Simulation summary

Ca3In (space group Fm-3m), +1.5% biaxial strain in the (111) plane, other dimensions held by PBEsol -> mean density of states in a window of roughly ±0.2 eV centred on E_F 0.686 states/eV per atom, mean Fermi speed 4.217 10⁵ m/s, energy difference ΔE with respect to the unstrained lattice 3.110 meV/atom, mean in-plane normal stress in the tension-positive convention 1.003 GPa